First-principles data

- zinc-blende ZnS (F-43m), interstitial H, charge -1, C2v symmetry: PBEsol at r²SCAN's lattice mean bond length d_H–Zn from the defect H to its 2 nearest Zn atoms (64-atom host supercell, 1×1×1 k-mesh) 1.799 Å